formula	system	method	remark	net growth per cycle of ruthenium at a deposition temperature of 400 °C [atoms/nm²]
AB-type thermal ALD of Ru on Ru(0001) (A = Ru(C6H6)(chd), B = N2H4)	doses: 10 Pa for 2 s then 100 Pa for 10 s, with 5 s purges, chd: 1,3-cyclohexadiene	a mean-field microkinetic model on rev-vdW-DF2 (worse than guessing on published processes)	this model missed its lab check; the model has no sink for the precursor's carbon, so any that stays limits growth; self-limited growth; growth that counts as self-limited may still rise with the dose	1.8